Computed values

crystal & symmetry & method & cell volume per atom [Å3/atom] \\
\hline
orthorhombic ordered Rb$_{0.5}$K$_{0.5}$NaO & Pmma & DFT-r2SCAN & 17 \\
Mn2YPN & Cmcm, No. 63 & DFT-r2SCAN & 14 \\